Simulation summary

[r²SCAN] CaIr2Zn2B (P4/mmm, tetragonal): distance between the nearest iridium and boron atoms = 2.06 Å, closest Zn–Zn contact distance = 2.44 Å, distance between the nearest calcium and boron atoms = 2.81 Å
[r2SCAN shifted to the HSE06 gap] K2Ba(NO2)4 (C2/m, monoclinic): refractive index at 589 nm normal to the ab plane = 1.56, index of refraction along a at a wavelength of 589 nm = 1.59, n_b(589 nm) = 1.78